Calculations on the reaction CuI* → Cu* + I* on Al-terminated θ-CuAl2(001) precovered with 6.8 I per nm² (1.46 nm² surface supercell) with harmonic transition-state theory on rev-vdW-DF2 (remark: this method missed its lab check on clean surfaces' barriers; the surface itself rearranges; an adsorbed atom has sunk below the surface; an adsorbed state may be short-lived; the saddle has no imaginary mode on a rigid slab; the saddle is mainly another motion than the bond's breaking; may be too fast, as any rise to the separated fragments isn't counted; a reactant or product has no intact minimum) yield a log10 of the site-normalized backward rate constant in s⁻¹ at unit coverages, 300 °C of 10.6.

Calculations on an ordered monolayer of the phosphonic acid C8H19O3P (R-PO(OH)2 → RPO3H* + ½ H2, R = octyl) on Ta-terminated (0001) face of θ-TaN (molecules packed at 3.36 per nm², 1 to a cell) with BEEF-vdW on rev-vdW-DF2 geometries (remark: this kind of calculation missed its lab check; such changes were mostly too negative; a packing that reacted further is lower, so the layer may not last) yield a WF shift vs. uncoated substrate of -2.93 eV.

With r²SCAN+rVV10//rev-vdW-DF2, we obtain for SiBr₃I(ads) → SiBr₂I(ads) + Br(ads) on HfSi(210) (Si termination, b < c < a setting) (remark: not checked against measurements; an adsorbate has partly split; a pose with a barely broken bond is lower) a reaction energy for separately adsorbed reactants and products of -1.16 eV.

Calculations on [WF₅(H₂O)]- in aqueous media (triplet state, octahedral geometry) with ωB97M-V/SMD//B3LYP-D4 with no outer waters yield a minimum W–F Wiberg bond order of 0.54, a highest tungsten–fluorine Wiberg bond order of 0.60 and a Wiberg bond index (WBI) of the W–water bond of 0.32.

Calculations on Sn-site Au (Au_Sn) in cassiterite (stannic oxide) (charge 0, spin 1/2, about C2h symmetry, nucleus: Sn with 6 O at 2.05 to 2.09 Å, 3.71 Å from the atom with the most spin, mean of 4 alike) with HSE06 (remark: the isotropic part lacks core polarization) yield an isotropic component of the tin-119 hyperfine tensor of -7.99 MHz and an A_dip(¹¹⁹Sn) (A∥ = A_iso + 2A_dip) of -1.20 MHz.

With HSE06 on r²SCAN geometries, we obtain for an O atom (neighbours Ga at 1.86 Å (which has 4 O), Ga at 1.91 Å (4 O), Ga at 2.06 Å (4 O); 5.71 Å from the defect) at an O vacancy holding one H (charge 0; as H on metal; the missing O was bonded to 3 Ga; nearest metals Ga at 1.5 Å, Ga at 2.0 Å, Ga at 3.0 Å, Ga at 3.2 Å and Ga at 3.3 Å) in amorphous Ga2O3 (remark: a learned potential made the glass; this form is never the stable one in HSE06) a spin-up minus spin-down s-electron count in the atomic PAW sphere of 0.021 electrons and a p-orbital spin population in the atom's PAW sphere of 0.062 electrons.

Calculations on the band of the torsion of OH bonded to Mo (mixed with the motion of the slab's own bonds; one mode per cell) at the reacting site after the step O-MoCl4* + H2O → O-MoCl3(OH)* + HCl (earlier: MoCl5 binds at O-H and loses Cl as HCl) on α-cristobalite SiO₂(101) with a single-silanol density of 4.9 nm⁻² (1.6 nm² supercell) with r²SCAN+rVV10 (remark: the product may have lower forms; less sure, as it couples to atoms that were held) yield a fraction of the band's vibrational character from the assigned motion of 65 %.

With ωB97M-V/SMD//B3LYP-D4, we obtain for the aqueous cleavage of the Si-Si bond of SiH-Si at a corner of a ten-atom cage cut from silicon and capped with H, as on a (111) face (a cluster model of silicon) by water (helped by H3PO4) (3 additional explicit waters, etchant concentration 1 mol/L, associative mechanism, alternative to the lowest-energy path located) (remark: this method missed its lab check) a Gibbs free energy barrier at 25 °C (largest rise from the reactants or any preceding minimum) of 167.9 kJ mol⁻¹.

With HSE06, we obtain for Pd on Si's site next to interstitial H in diamond cubic Si [Fd-3m] (in its lowest form at each charge) a CTL (+1/0) referenced to the valence band edge, cell volume changed hydrostatically by -1.5% of 0.458 eV, a CTL (+1/0) referenced to the valence band edge, cell volume changed hydrostatically by +1.5% of 0.457 eV, a CTL (+1/0) from the valence band edge at -1% strain, [110] uniaxial loading, most favourable orientation of 0.352 eV and a CTL (+1/0) from the valence band edge at +1% strain, [110] uniaxial loading, most favourable orientation of 0.446 eV.

Calculations on V_O with added F near the a-ZrO₂/a-Al₂O₃ interface (at a depth of 5.2 Å in amorphous Al₂O₃ from interface 1) with HSE06 (remark: one site in one model; a nearby site is lower; a lower state of another sort isn't counted; a lower structure may be missing; not checked against measurements) yield a F binding energy relative to interstitial F 5.5 Å into a-Al₂O₃, positive if bound, EF at the VBM of a-ZrO₂ of 5.50 eV and a binding energy (positive if bound) relative to interstitial F 5.5 Å into the amorphous Al₂O₃, Fermi level at mid-gap of amorphous ZrO₂ of 3.87 eV.

With r2SCAN, we obtain for an In atom (bonded to 6 O; 3.98 Å from the defect) at an O vacancy (charge +2; the missing O was bonded to 4 In; nearest metals In at 2.2 Å, In at 2.3 Å, In at 2.4 Å, In at 2.8 Å and Zn at 3.2 Å) in amorphous ternary oxide containing indium and zinc in a mole ratio of 1 to 1 (remark: such values missed their lab check, which had only other elements; a learned potential made the glass) an indium-115 quadrupolar coupling C_Q of -97 MHz and an electric-field-gradient (EFG) asymmetry η of 0.66.

With ωB97M-V//ωB97X-D3(BJ), we obtain for the homogeneous gas reaction in which GeH₂Cl₂ and BH₃ swap ligands to yield GeH₃Cl and BH₂Cl an Eckart tunneling correction factor for the highest transition state at 100 °C of 1, an Eckart tunneling correction factor for the highest transition state at 200 °C of 1, an Eckart tunneling correction factor for the highest transition state at 300 °C of 1 and an Eckart tunneling correction factor for the highest transition state at 400 °C of 1.